Simulation summary

| formula | symmetry | functional | DOS within ~0.4 eV of E_F [states/eV per atom] |
|---|---|---|---|
| BiNb5 | Cmmm, no. 65 | mBEEF | 0.772 |